DFT results

Crystal  Symmetry  System  Method  Remark  Mean density of states in a window of roughly ±0.4 eV centred on EF [states/eV per atom]
BeAg2SnTe4  I-42m  -  r2SCAN+SOC  doubtful: the average over energy may be far from the value at the Fermi level itself, and can even change the other way  0.174
C15 TiCo2  Fd-3m  Ga substituting for Co, 6.25% Ga  LDA  -  1.404
PtTiTe4  No. 164  bismuth replacing tellurium (next to 3 Ti), sublattice concentration 1/16  r2SCAN+D3(BJ)  doubtful  0.359
SnTiSSe3  -  neutral selenium vacancy (site 5 of 6) in a sheet, calculated in a cell of 36 atoms  MS-PBEl  -  0.182